Calculated properties

MnV2Ti2(110) surface in I4/mmm, tetragonal, 8.5 Å film; r2SCAN; density of states within about 0.2 eV of the Fermi level 1.378 states/eV per atom
ZnNiIrBa(11-20) surface in R3m, rhombohedral, 8.5 Å film; r2SCAN; density of states within about 0.2 eV of the Fermi level 0.728 states/eV per atom
AgAu2Nb, (110) film, about 8 Å thick, with Li for the outermost Ag; r2SCAN (remark: doubtful); density of states within about 0.2 eV of the Fermi level 0.867 states/eV per atom
Au7Pd5(100) surface in C2/m, monoclinic, 19.3 Å film; mBEEF; density of states within about 0.2 eV of the Fermi level 0.549 states/eV per atom
Mg3Pd4Al2 in P-3m1; HSE03; density of states within about 0.2 eV of the Fermi level 0.315 states/eV per atom
PdPtMo, (110) film, about 11 Å thick (on the ordered crystal's own axes), with Ni for the outermost Pd; HSE06; density of states within about 0.2 eV of the Fermi level 0.596 states/eV per atom
PtLaAs(110) surface in I41md, tetragonal, 8.9 Å film; PBEsol; density of states within about 0.2 eV of the Fermi level 0.346 states/eV per atom
AuPd2Ba(11-20) surface in R-3m, rhombohedral, 6.9 Å film; r2SCAN+SOC; density of states within about 0.2 eV of the Fermi level 0.375 states/eV per atom